Simulation summary

* wurtzite AlN with Yb on 8.33% of the cation sites, stress-free, one quasi-random Al44Yb4N48 cell: DFT-LDA (remark: the same calculation in r2SCAN+rVV10 missed its lab check) square of the thickness-mode electromechanical coupling factor k$_t$ 10.7 %
* wurtzite Al$_{0.75}$Sc$_{0.25}$N with 8.33% Mg and 8.33% Si on the cation sublattice, no applied stress, one SQS realization with cell contents Al$_{28}$Sc$_{12}$Si$_4$Mg$_4$N$_{48}$: HSE06 hybrid DFT (remark: the same calculation in r2SCAN+rVV10 missed its lab check) square of the thickness-mode electromechanical coupling factor k$_t$ 16.4 %
* wurtzite AlN with Sc on 12.5% of the cation sites, stress-free, one quasi-random Al42Sc6N48 cell: r2SCAN+rVV10 (remark: this method missed its lab check) square of the thickness-mode electromechanical coupling factor k$_t$ 10.7 %
* wurtzite Al0.75Sc0.25N with Zn on 8.33% of the cation sites and O on 8.33% of the anion sites, stress-free, one quasi-random Al32Sc12Zn4N44O4 cell: r2SCAN+rVV10 (remark: this method missed its lab check) square of the thickness-mode electromechanical coupling factor k$_t$ 17.4 %
* wurtzite-type Al$_{0.67}$Sc$_{0.33}$N with indium substituted on 16.7% of the cation sites, no applied stress, one SQS realization with cell contents Al$_{24}$Sc$_{16}$In$_8$N$_{48}$: DFT (PBEsol) (remark: the same calculation in r2SCAN+rVV10 missed its lab check) square of the thickness-mode electromechanical coupling factor k$_t$ 18.4 %
* wurtzite GaN with 8.33% Mg and 8.33% Zr on the cation sublattice, (0001) film, 0% biaxial strain, one Ga$_{40}$Mg$_4$Zr$_4$N$_{48}$ SQS: r2SCAN meta-GGA (remark: not checked against measurements) square of the thickness-mode electromechanical coupling factor k$_t$ 3.8 %
* wurtzite-type AlN with scandium substituted on 33.3% of the cation sites, (0001) film, -2% biaxial strain, one Al$_{32}$Sc$_{16}$N$_{48}$ SQS: DFT (PBEsol) (remark: the same calculation in r2SCAN+rVV10 missed its lab check) square of the thickness-mode electromechanical coupling factor k$_t$ 12.0 %
* wurtzite-type Al$_{0.83}$Sc$_{0.17}$N with yttrium substituted on 16.7% of the cation sites, no applied stress, one SQS realization with cell contents Al$_{32}$Sc$_8$Y$_8$N$_{48}$: DFT (PBEsol) (remark: the same calculation in r2SCAN+rVV10 missed its lab check) square of the thickness-mode electromechanical coupling factor k$_t$ 18.7 %
* wurtzite GaN with P on 4.17% of the anion sites, stress-free, Ga48P2N46 cell: r2SCAN+rVV10 (remark: not checked against measurements) square of the thickness-mode electromechanical coupling factor k$_t$ 1.5 %
* wurtzite AlN with As on 8.33% of the anion sites, stress-free, Al48N44As4 cell: r2SCAN+rVV10 (remark: this method missed its lab check) square of the thickness-mode electromechanical coupling factor k$_t$ 5.2 %
* wurtzite-type AlN with gadolinium substituted on 8.33% of the cation sites, (0001) film, +2% biaxial strain, one Al$_{44}$Gd$_4$N$_{48}$ SQS: r2SCAN+rVV10 (remark: this method missed its lab check) square of the thickness-mode electromechanical coupling factor k$_t$ 12.9 %
* wurtzite GaN with Ca on 16.7% of the cation sites and Ti on 16.7% of the cation sites, (0001) film at 0% biaxial strain, one quasi-random Ga32Ca8Ti8N48 cell: DFT (PBEsol) (remark: not checked against measurements) square of the thickness-mode electromechanical coupling factor k$_t$ 4.3 %
* wurtzite-type AlN with ytterbium substituted on 16.7% of the cation sites, no applied stress, one SQS realization with cell contents Al$_{40}$Yb$_8$N$_{48}$: r2SCAN meta-GGA (remark: the same calculation in r2SCAN+rVV10 missed its lab check) square of the thickness-mode electromechanical coupling factor k$_t$ 10.5 %
* wurtzite AlN with 4.17% Li and 8.33% Ti on the cation sublattice, no applied stress, one SQS realization with cell contents Al$_{42}$Ti$_4$Li$_2$N$_{48}$: r2SCAN+rVV10 (remark: this method missed its lab check) square of the thickness-mode electromechanical coupling factor k$_t$ 8.2 %
* wurtzite-type Al$_{0.67}$Sc$_{0.33}$N doped with hafnium on 4.17% of the cation sites and carbon on 4.17% of the anion sites, no applied stress, one SQS realization with cell contents Al$_{30}$Sc$_{16}$Hf$_2$C$_2$N$_{46}$: r2SCAN meta-GGA (remark: the same calculation in r2SCAN+rVV10 missed its lab check) square of the thickness-mode electromechanical coupling factor k$_t$ 22.5 %
* wurtzite Al0.75Sc0.25N with Y on 8.33% of the cation sites, (0001) film at -3% biaxial strain, one quasi-random Al32Sc12Y4N48 cell: r2SCAN+rVV10 (remark: this method missed its lab check) square of the thickness-mode electromechanical coupling factor k$_t$ 8.2 %
* Hf-doped wurtzite Al$_{0.75}$Sc$_{0.25}$N with Hf on 6.25% of cation sites and charge-compensating vacancies on 2.08% of cation sites, (0001) film, -1% biaxial strain, one Al$_{32}$Sc$_{12}$Hf$_3$N$_{48}$ SQS: r2SCAN meta-GGA (remark: the same calculation in r2SCAN+rVV10 missed its lab check) square of the thickness-mode electromechanical coupling factor k$_t$ 17.0 %
* wurtzite AlN with 16.7% Ca and 16.7% Si on the cation sublattice, (0001) film, -2% biaxial strain, one Al$_{32}$Ca$_8$Si$_8$N$_{48}$ SQS: DFT-LDA (remark: the same calculation in r2SCAN+rVV10 missed its lab check; functionals disagree widely) square of the thickness-mode electromechanical coupling factor k$_t$ 2.8 %
* wurtzite-type Al$_{0.67}$Sc$_{0.33}$N with yttrium substituted on 8.33% of the cation sites, (0001) film, -3% biaxial strain, one Al$_{28}$Sc$_{16}$Y$_4$N$_{48}$ SQS: r2SCAN+rVV10 (remark: this method missed its lab check) square of the thickness-mode electromechanical coupling factor k$_t$ 9.7 %
* wurtzite Al$_{0.75}$Sc$_{0.25}$N with 4.17% Zn and 4.17% Hf on the cation sublattice, no applied stress, one SQS realization with cell contents Al$_{32}$Sc$_{12}$Hf$_2$Zn$_2$N$_{48}$: r2SCAN meta-GGA (remark: the same calculation in r2SCAN+rVV10 missed its lab check) square of the thickness-mode electromechanical coupling factor k$_t$ 16.1 %
* wurtzite GaN with 12.5% Li and 25% Hf on the cation sublattice, no applied stress, one SQS realization with cell contents Ga$_{30}$Hf$_{12}$Li$_6$N$_{48}$: DFT-LDA (remark: not checked against measurements) square of the thickness-mode electromechanical coupling factor k$_t$ 23.2 %
* wurtzite-type AlN with boron substituted on 25% of the cation sites, no applied stress, one SQS realization with cell contents Al$_{36}$B$_{12}$N$_{48}$: r2SCAN+rVV10 (remark: this method missed its lab check) square of the thickness-mode electromechanical coupling factor k$_t$ 2.5 %
* wurtzite-type Al$_{0.67}$Sc$_{0.33}$N with lanthanum substituted on 16.7% of the cation sites, (0001) film, +3% biaxial strain, one Al$_{24}$Sc$_{16}$La$_8$N$_{48}$ SQS: r2SCAN meta-GGA (remark: the same calculation in r2SCAN+rVV10 missed its lab check) square of the thickness-mode electromechanical coupling factor k$_t$ 18.9 %
* wurtzite-type AlN with dysprosium substituted on 33.3% of the cation sites, no applied stress, one SQS realization with cell contents Al$_{32}$Dy$_{16}$N$_{48}$: HSE06 hybrid DFT (remark: the same calculation in r2SCAN+rVV10 missed its lab check) square of the thickness-mode electromechanical coupling factor k$_t$ 12.3 %